According to DFT (r2SCAN), Ag substituting for Ni in Ni2B (I4/mcm) (1 in 16) has a density of states within about 0.4 eV of the Fermi level of 0.583 states/eV per atom.
According to mBEEF, V substituting for Cr in Cr4Ga (I4/m) (5% V) (remark: doubtful: the average over energy may be far from the value at the Fermi level itself, and can even change the other way) has a density of states within about 0.4 eV of the Fermi level of 0.665 states/eV per atom.
At the DFT-PBEsol level, the (11-20) CoAg3Cu2 surface (P3m1) (5.4 Å thick film) (remark: doubtful) shows a spin polarisation near the Fermi level of -36.65 %.
At the rev-vdW-DF2 level, Nb2O5 (P21/m) shows a hole mass (harmonic mean over directions) of 5.371 m_e.
At the hybrid DFT (HSE06) level, Li4BaSb2 (C2/m) shows a calculated band gap of 0.99 eV.
At the DFT (r2SCAN) level, Sc2TiO5 (Cmcm) shows a formation energy of -3.69 eV per atom.
At the DFT (r2SCAN) level, the point defect Bi(Ca) in CaMnF5 (C2/c) (1/4 substitution) (remark: not the ground state) shows a lattice constant a of 9.018 Å, a lattice constant b of 6.669 Å, a lattice constant c of 7.632 Å, a mean distance from the doped site to its 7 nearest neighbours of 2.326 Å and a change in volume per atom of 2.559 %.
At the r²SCAN+D3(BJ)-ATM+SOC level, Nb3S4 (P-3m1) shows a density of states within about 0.2 eV of the Fermi level of 0.306 states/eV per atom.
At the vdW-DF3-opt1 level, the (001) alpha-BaCu2S2 surface (20.4 Å thick film) shows an ionization energy of 3.06 eV.
According to DFT (r2SCAN), the point defect As(Si) (next to 3 Co and 6 Zr) in ZrCoSi (P21/m) (1/12 substitution) has a lattice constant a of 6.360 Å, a lattice constant b of 3.804 Å, a lattice constant c of 10.92 Å, a mean distance from the doped site to its 9 nearest neighbours of 2.642 Å and a change in volume per atom of 0.152 %.
At the DFT (r2SCAN) level, the (010) surface of Pd5NiGeSi2 (Amm2) (22.5 Å film) shows a density of states within about 0.2 eV of the Fermi level of 0.217 states/eV per atom.
At the hybrid DFT (HSE06) level, Cd5Se4Te (I-4) shows a formation energy of -0.73 eV per atom.
At the DFT (r2SCAN) level, the neutral point defect V(Zn) (next to 3 S and 1 Te) in Zn2STe (R3m) (32-atom host supercell) shows a mean outward shift of the defect site's first shell of neighbours of -0.050 Å and a largest shift of a host atom of 0.260 Å.
At the r²SCAN+SOC level, BaIr2 (P4332) shows a formation energy of -0.35 eV per atom.
At the r²SCAN+rVV10 level, the (010) FeAsSe surface (P21/c) (5.8 Å thick film) shows an electron affinity of 4.69 eV.
According to DFT (r2SCAN), Ba8SbAs3H4 (I4mm) has a volume of 29.7 Å³ per atom.